First-principles data

Calculations on a free-standing 0.5 nm thick (100) film of Nb (space group Im-3m) (3 atomic layers, 300 K, current along [001]) with PBEsol on rescaled r²SCAN geometries (remark: not checked against measurements) yield a ballistic conductance per unit width of 7.16 G₀/nm, a ballistic conductance per unit area of 1.13 ×10¹⁵ S/m², a ballistic conductance per area normalized to the bulk value of 0.570 and a conductivity normalised by its bulk value at the same constant τ of 0.552.
With PBEsol on rescaled r²SCAN geometries, we obtain for a suspended (010)-oriented film, 0.72 nm in thickness, of orthorhombic PtSi (space group Pnma) ([001] transport, 4 ML slab, 300 K) (remark: not checked against measurements) a ballistic-limit G/W (chemical potential shift Δμ = -0.2 eV) of 3.22 G₀/nm, a ballistic-limit G/W (chemical potential shift Δμ = -0.1 eV) of 3.40 G₀/nm, a ballistic-limit G/W (chemical potential shift Δμ = +0.1 eV) of 3.39 G₀/nm and a ballistic-limit G/W (chemical potential shift Δμ = +0.2 eV) of 3.21 G₀/nm.
With PBEsol on rescaled r²SCAN geometries, we obtain for a free-standing 0.68 nm thick (11-20) film of Ru (space group P63/mmc) (5 atomic layers, 300 K, current along [0001]) (remark: not checked against measurements; functionals differ widely on its moments) a ballistic conductance per unit width of 12.4 G₀/nm, a ballistic conductance per unit area of 1.43 ×10¹⁵ S/m², a ballistic conductance per area normalized to the bulk value of 0.844 and a conductivity normalised by its bulk value at the same constant τ of 0.432.
Calculations on a free-standing 1.19 nm thick (101) film of MoSi2 (space group I4/mmm) (12 atomic layers, both faces Si-terminated and cut 0.99 Å above the next Mo layer, 300 K, current along [010]) with RPBE on rescaled r²SCAN geometries (remark: not checked against measurements) yield a ballistic conductance per unit width of 7.49 G₀/nm, a ballistic conductance per unit area of 0.486 ×10¹⁵ S/m², a ballistic conductance per area normalized to the bulk value of 4.35 and a conductivity normalised by its bulk value at the same constant τ of 2.69.
With PBEsol on rescaled r²SCAN geometries, we obtain for a free-standing 0.84 nm thick (10-10) film of MoP (space group P-6m2) (6 atomic layers, unlike faces with the top one P-terminated, 300 K, current along [0001]) (remark: not checked against measurements) a ballistic-limit G/W (chemical potential shift Δμ = -0.2 eV) of 8.75 G₀/nm, a ballistic-limit G/W (chemical potential shift Δμ = -0.1 eV) of 9.83 G₀/nm, a ballistic-limit G/W (chemical potential shift Δμ = +0.1 eV) of 7.35 G₀/nm and a ballistic-limit G/W (chemical potential shift Δμ = +0.2 eV) of 5.92 G₀/nm.
Calculations on a free-standing 1.8 nm thick (111) film of Co (space group Fm-3m) (9 atomic layers, 300 K, current along [10-1]) with r²SCAN on rescaled PBEsol geometries (remark: not checked against measurements; a lower magnetic state may have been missed) yield a ballistic conductance per unit width of 26.6 G₀/nm, a ballistic conductance per unit area of 1.13 ×10¹⁵ S/m², a ballistic conductance per area normalized to the bulk value of 0.870, a conductivity normalised by its bulk value at the same constant τ of 0.858 and a majority-spin fraction of the ballistic conductance of 50 %.
Calculations on a suspended (110)-oriented film, 4 nm in thickness, of cubic RhAl (space group Pm-3m) ([1-10] transport, 19 ML slab, 300 K) with PBEsol + non-self-consistent spin-orbit coupling on rescaled r²SCAN geometries (remark: not checked against measurements) yield a ballistic-limit G/W (chemical potential shift Δμ = -0.2 eV) of 17.8 G₀/nm, a ballistic-limit G/W (chemical potential shift Δμ = -0.1 eV) of 17.9 G₀/nm, a ballistic-limit G/W (chemical potential shift Δμ = +0.1 eV) of 20.5 G₀/nm and a ballistic-limit G/W (chemical potential shift Δμ = +0.2 eV) of 23.9 G₀/nm.
Calculations on a suspended (110)-oriented film, 1.21 nm in thickness, of cubic NiAl (space group Pm-3m) (6 layers of atoms, upper face decorated with ordered fluorine adatoms (8.6 nm⁻²), J ∥ [001], T = 300 K) with PBEsol on rescaled r²SCAN geometries (remark: not checked against measurements) yield a ballistic conductance per unit width of 14.0 G₀/nm, a ballistic conductance per unit area of 0.893 ×10¹⁵ S/m², a ballistic conductance per area normalized to the bulk value of 0.897, a conductivity normalised by its bulk value at the same constant τ of 0.579 and a G_bal/G_bal,clean along the same crystal direction of 0.892.
Calculations on a suspended (110)-oriented film, 0.57 nm in thickness, of tetragonal CuAl2 (space group I4/mcm) (5 atomic planes, both surfaces truncated at the Al plane 1.35 Å above the next Al plane, current in the [1-1-1] direction at 300 K) with r2SCAN meta-GGA (remark: not checked against measurements) yield a ballistic conductance per unit width of 7.73 G₀/nm, a ballistic conductance per unit area of 1.06 ×10¹⁵ S/m², a ballistic conductance per area normalized to the bulk value of 1.11 and a conductivity normalised by its bulk value at the same constant τ of 0.748.
Calculations on a free-standing 0.73 nm thick (100) film of RuSi (space group Pm-3m) (5 atomic layers, both faces Si-terminated, 300 K, current along [011]) with r2SCAN meta-GGA (remark: not checked against measurements; magnetic here, unlike the bulk, perhaps spuriously) yield a ballistic conductance per unit width of 5.79 G₀/nm, a ballistic conductance per unit area of 0.616 ×10¹⁵ S/m², a ballistic conductance per area normalized to the bulk value of 1.43, a conductivity normalised by its bulk value at the same constant τ of 0.637 and a majority-spin fraction of the ballistic conductance of 44 %.
With PBEsol on rescaled r²SCAN geometries, we obtain for a suspended (111)-oriented film, 0.61 nm in thickness, of cubic CoSi2 (space group Fm-3m) (6 atomic layers thick, terminated on each side by Si 0.77 Å above the next Co plane before relaxation, ordered top-side Cl adsorption at 8.2×10¹⁴ atoms/cm², [10-1] transport at 300 K) (remark: not checked against measurements) a ballistic conductance per unit width of 3.97 G₀/nm, a ballistic conductance per unit area of 0.501 ×10¹⁵ S/m², a ballistic conductance per area normalized to the bulk value of 0.623, a conductivity normalised by its bulk value at the same constant τ of 0.598 and a G_bal/G_bal,clean along the same crystal direction of 0.476.
Calculations on a suspended (110)-oriented film, 0.67 nm in thickness, of cubic Rh (space group Fm-3m) (5 layers of atoms, upper face decorated with ordered chlorine adatoms (9.8 nm⁻²), J ∥ [001], T = 300 K) with PBEsol on rescaled r²SCAN geometries (remark: not checked against measurements; functionals differ widely on its moments; the adsorbed atoms are so close that they probably repel and overlap) yield a ballistic-limit G/W (chemical potential shift Δμ = -0.2 eV) of 11.8 G₀/nm, a ballistic-limit G/W (chemical potential shift Δμ = -0.1 eV) of 12.6 G₀/nm, a ballistic-limit G/W (chemical potential shift Δμ = +0.1 eV) of 11.1 G₀/nm and a ballistic-limit G/W (chemical potential shift Δμ = +0.2 eV) of 12.0 G₀/nm.
Calculations on a suspended (111)-oriented film, 1.89 nm in thickness, of cubic Al3Sc (space group Pm-3m) (8 layers of atoms, upper face decorated with ordered fluorine adatoms (3.5 nm⁻²), J ∥ [1-21], T = 300 K) with PBEsol on rescaled r²SCAN geometries (remark: not checked against measurements) yield a ballistic conductance per unit width of 7.83 G₀/nm, a ballistic conductance per unit area of 0.322 ×10¹⁵ S/m², a ballistic conductance per area normalized to the bulk value of 0.569, a conductivity normalised by its bulk value at the same constant τ of 0.302 and a G_bal/G_bal,clean along the same crystal direction of 0.869.
Calculations on a suspended (111)-oriented film, 3.01 nm in thickness, of cubic RuAl (space group Pm-3m) (35-atomic-layer slab, Al termination on both surfaces, 300 K, current ∥ [10-1]) with RPBE on rescaled r²SCAN geometries (remark: not checked against measurements) yield a ballistic conductance per unit width of 34.0 G₀/nm, a ballistic conductance per unit area of 0.863 ×10¹⁵ S/m², a ballistic conductance per area normalized to the bulk value of 0.650 and a conductivity normalised by its bulk value at the same constant τ of 0.418.
With RPBE on rescaled r²SCAN geometries, we obtain for a free-standing 1.06 nm thick (100) film of TiN (space group Fm-3m) (5 atomic layers, 300 K, current along [001]) (remark: not checked against measurements) a ballistic-limit G/W (chemical potential shift Δμ = -0.2 eV) of 15.0 G₀/nm, a ballistic-limit G/W (chemical potential shift Δμ = -0.1 eV) of 15.5 G₀/nm, a ballistic-limit G/W (chemical potential shift Δμ = +0.1 eV) of 16.2 G₀/nm and a ballistic-limit G/W (chemical potential shift Δμ = +0.2 eV) of 16.2 G₀/nm.
With PBEsol on rescaled r²SCAN geometries, we obtain for a suspended (111)-oriented film, 0.22 nm in thickness, of cubic Ir (space group Fm-3m) (1 monolayer, 300 K, transport along [1-21]) (remark: not checked against measurements; the relaxation wasn't fully converged) a ballistic-limit G/W (chemical potential shift Δμ = -0.2 eV) of 10.8 G₀/nm, a ballistic-limit G/W (chemical potential shift Δμ = -0.1 eV) of 10.5 G₀/nm, a ballistic-limit G/W (chemical potential shift Δμ = +0.1 eV) of 9.76 G₀/nm and a ballistic-limit G/W (chemical potential shift Δμ = +0.2 eV) of 8.59 G₀/nm.